Computed values

At the r²SCAN level, the (100) facet of Y₂O₂(CO₃) [Cmcm] shows an E_surf of 0.8 J m⁻².
At the r²SCAN level, the (321) facet of Cu₇Be₆ [P4/m] shows an E_surf of 1.9 J m⁻².
At the r²SCAN level, the (01-11) surface of Sc3ZrTc8 [P3m1] shows an E_surf of 2.5 J m⁻².
According to r²SCAN, the (0001) surface of NaPd3HgPb4 [P6/mmm] has an E_surf of 0.2 J m⁻².